DFT (PBEsol) predicts that GaIn3Sb4 at −1% strain has a formation energy relative to the binaries of 10.3 meV/atom.

r2SCAN meta-GGA gives Y2UO6 (No. 164) a net magnetization of 0.00 μ_B/atom.